Calculated properties

InGa2B2As5 (R3m, #160), 3 GPa by DFT (r2SCAN) -> cell length a 3.772 Å, c 47.35 Å, mass density 5.555 g/cm³, avg. NN distance rNN 2.230 Å, shortest In nearest-neighbour distance 2.498 Å, maximum first-shell In–neighbour separation r_max 2.563 Å
ZrPd5As (P4/mmm) by DFT (r2SCAN) -> calculated E_gap 0.0 eV